Simulation summary

Formula & Functional & Remark & Result \\
\hline
In$_{0.625}$Ga$_{0.375}$As$_{0.5}$P$_{0.5}$–indium phosphide heterointerface, (001) orientation, at the in-plane lattice constant of InP & HSE06+SOC & - & electron barrier from the first layer into the second 0.126 eV; hole barrier from the first layer into the second 0.279 eV; computed first layer's gap 0.980 eV; computed second layer's gap 1.38 eV \\
Si0.59375Ge0.40625/Si0.4375Ge0.5625 on Si0.5Ge0.5(001) & HSE06+SOC & - & electron barrier from the first layer into the second 0.164 eV; hole barrier from the first layer into the second -0.122 eV; computed first layer's gap 0.924 eV; computed second layer's gap 0.966 eV \\
Ge/GaP0.6875Sb0.3125 on Ge(110) & HSE06+SOC & this method failed a lab check: barrier for electrons & electron barrier from the first layer into the second 0.345 eV \\
Ge/In0.3125Ga0.6875As on GaAs(110) & HSE06+SOC & this method failed a lab check: barrier for electrons & electron barrier from the first layer into the second -0.204 eV \\
La$_{0.5}$Y$_{0.5}$Al$_{0.25}$Sc$_{0.75}$O$_{3}$–Sr$_{0.5}$Ca$_{0.5}$Hf$_{0.25}$Ti$_{0.75}$O$_{3}$ heterointerface, (001) orientation, at the in-plane lattice constant of CaZrO$_{3}$ & a dielectric-dependent hybrid+SOC & this method failed a lab check: barrier for electrons & electron barrier from the first layer into the second -2.49 eV \\
SrZrO3/YInO3 on SrZr0.25Sn0.75O3(001) & a dielectric-dependent hybrid+SOC & this method failed a lab check: barrier for electrons & electron barrier from the first layer into the second -0.497 eV \\
Al$_{0.125}$Ga$_{0.875}$As$_{0.875}$P$_{0.125}$–Al$_{0.5}$Ga$_{0.5}$P heterointerface, (001) orientation, at the in-plane lattice constant of GaP & HSE06+SOC & - & electron barrier from the first layer into the second -0.249 eV; hole barrier from the first layer into the second 0.872 eV; computed first layer's gap 1.59 eV; computed second layer's gap 2.21 eV \\
gallium arsenide–magnesium sulfide heterointerface, (110) orientation, at the in-plane lattice constant of In$_{0.3125}$Ga$_{0.6875}$As & HSE06+SOC & this method failed a lab check: barrier for electrons & electron barrier from the first layer into the second 0.800 eV \\
bismuth scandate–Ba$_{0.5}$Pb$_{0.5}$Zr$_{0.5}$Sn$_{0.5}$O$_{3}$ heterointerface, (001) orientation, at the in-plane lattice constant of Ba$_{0.5}$Pb$_{0.5}$Zr$_{0.5}$Sn$_{0.5}$O$_{3}$ & a dielectric-dependent hybrid+SOC & this method failed a lab check: barrier for electrons & electron barrier from the first layer into the second 0.751 eV \\
In$_{0.25}$Al$_{0.75}$P–GaAs$_{0.8125}$Sb$_{0.1875}$ heterointerface, (001) orientation, at the in-plane lattice constant of GaAs & HSE06+SOC & - & electron barrier from the first layer into the second 0.0762 eV; hole barrier from the first layer into the second -1.14 eV; computed first layer's gap 2.05 eV; computed second layer's gap 0.989 eV \\
In$_{0.625}$Ga$_{0.375}$P–In$_{0.3125}$Al$_{0.5625}$Ga$_{0.125}$As heterointerface, (001) orientation, at the in-plane lattice constant of In$_{0.375}$Al$_{0.625}$As & HSE06+SOC & - & electron barrier from the first layer into the second 0.219 eV; hole barrier from the first layer into the second -0.0969 eV; computed first layer's gap 1.48 eV; computed second layer's gap 1.60 eV \\
indium arsenide–Zn$_{0.25}$Cd$_{0.5}$Mg$_{0.25}$Se heterointerface, (110) orientation, at the in-plane lattice constant of InAs & HSE06+SOC & this method failed a lab check: barrier for electrons & electron barrier from the first layer into the second 0.548 eV \\